Computed values

- (110)-oriented tetragonal Ti$_{3}$TaIn$_{2}$ surface [No. 123], slab thickness = 9.3 Å: OFR2 density of states within about 0.2 eV of the Fermi energy 1.406 states/eV per atom
- tetragonal CoNi$_{3}$Cu$_{2}$ [No. 99]: DFT-HSE06 density of states within about 0.2 eV of the Fermi energy 0.320 states/eV per atom, spin polarization near the Fermi level -34.09 %
- (010)-oriented monoclinic Y$_{6}$CuSe$_{3}$S$_{2}$ surface [No. 12], slab thickness = 17.8 Å: DFT (LDA) density of states within about 0.2 eV of the Fermi energy 0.407 states/eV per atom
- (100)-oriented tetragonal Ir$_{8}$Cu surface [No. 139], slab thickness = 8.1 Å: DFT-r2SCAN density of states within about 0.2 eV of the Fermi energy 1.218 states/eV per atom
- (11$\bar{2}$0)-oriented hexagonal BaZnGe surface [No. 194], slab thickness = 8.8 Å: DFT-PBEsol density of states within about 0.2 eV of the Fermi energy 0.192 states/eV per atom
- (001)-oriented tetragonal PtNi$_{2}$ surface [No. 141], slab thickness = 5.5 Å: DFT-HSE06 density of states within about 0.2 eV of the Fermi energy 0.242 states/eV per atom, largest atomic spin magnetic moment 1.213 μ_B
- FePtNi2 [I-4m2], (100) surface, 5.4 Å film: DFT-HSE06 density of states within about 0.2 eV of the Fermi energy 0.332 states/eV per atom, spin polarization near the Fermi level -19.82 %, largest atomic spin magnetic moment 3.482 μ_B
- tetragonal Ag$_{7}$Cu$_{3}$ [No. 123]: DFT-r2SCAN density of states within about 0.2 eV of the Fermi energy 0.264 states/eV per atom
- Y2Pt6Si [R-3m]: mBEEF density of states within about 0.2 eV of the Fermi energy 0.328 states/eV per atom
- UAsS [P4/nmm], (100) surface, 3.8 Å film: DFT-r2SCAN density of states within about 0.2 eV of the Fermi energy 0.703 states/eV per atom, spin polarization near the Fermi level 8.97 %, largest atomic spin magnetic moment 1.706 μ_B
- tetragonal Nb$_{4}$VRu [No. 123]: DFT-PBEsol density of states within about 0.2 eV of the Fermi energy 0.890 states/eV per atom, G$_{H}$ 53.00 GPa, polycrystalline Young's modulus (Hill) 146.6 GPa, second-order elastic constant C$_{11}$ 298.3 GPa, second-order elastic constant C$_{12}$ 181.1 GPa, second-order elastic constant C$_{13}$ 151.5 GPa
- Fr$_{3}$Bi, film with its surfaces parallel to the (110) planes, slab thickness of about 10 Å: DFT-PBEsol (remark: doubtful) density of states within about 0.2 eV of the Fermi energy 0.659 states/eV per atom
- (110)-oriented cubic ScZrIrAg surface [No. 216], slab thickness = 7.0 Å: r²SCAN+SOC density of states within about 0.2 eV of the Fermi energy 0.721 states/eV per atom
- (100)-oriented orthorhombic La$_{3}$AlO surface [No. 63], slab thickness = 7.6 Å: DFT-HSE06 density of states within about 0.2 eV of the Fermi energy 0.853 states/eV per atom
- (110)-oriented tetragonal W$_{2}$Mo$_{3}$ surface [No. 139], slab thickness = 4.4 Å: r²SCAN+SOC density of states within about 0.2 eV of the Fermi energy 0.936 states/eV per atom
- Nb2C [P-3m1], (10-10) surface, 10.8 Å film: DFT (LDA) density of states within about 0.2 eV of the Fermi energy 0.717 states/eV per atom
- Mg4PdAl [I422], (100) surface, 13.4 Å film: DFT-PBEsol density of states within about 0.2 eV of the Fermi energy 0.444 states/eV per atom
- (11$\bar{2}$0)-oriented trigonal SnGe$_{3}$C$_{2}$ surface [No. 156], slab thickness = 5.4 Å: DFT-HSE06 density of states within about 0.2 eV of the Fermi energy 0.234 states/eV per atom
- (100)-oriented tetragonal MnCoGa surface [No. 107], slab thickness = 5.9 Å: HSE12 density of states within about 0.2 eV of the Fermi energy 0.215 states/eV per atom, spin polarization near the Fermi level 31.63 %, largest atomic spin magnetic moment 4.237 μ_B
- (110)-oriented cubic Ca$_{2}$PdAu surface [No. 225], slab thickness = 7.5 Å: DFT-PBEsol (remark: doubtful) density of states within about 0.2 eV of the Fermi energy 0.447 states/eV per atom
- (110)-oriented tetragonal YNpSb$_{2}$ surface [No. 123], slab thickness = 6.1 Å: MS1 density of states within about 0.2 eV of the Fermi energy 0.336 states/eV per atom, spin polarization near the Fermi level 89.54 %, largest atomic spin magnetic moment 3.856 μ_B
- K2IrBr6 [Fm-3m], (111) surface, 17.6 Å film: DFT-r2SCAN density of states within about 0.2 eV of the Fermi energy 0.965 states/eV per atom
- (10$\bar{1}$1)-oriented rhombohedral RhPt$_{4}$ surface [No. 166], slab thickness = 4.8 Å: DFT (LDA) density of states within about 0.2 eV of the Fermi energy 1.791 states/eV per atom
- (110)-oriented tetragonal Y$_{4}$PtIn$_{3}$ surface [No. 123], slab thickness = 12.5 Å: DFT-PBEsol density of states within about 0.2 eV of the Fermi energy 0.773 states/eV per atom